formula & symmetry & functional & cell volume per atom [Å³ per atom] \\
\hline
hexagonal Bi$_{2}$NiNb$_{6}$ & P$\bar{6}$2m & LDA & 18.3 \\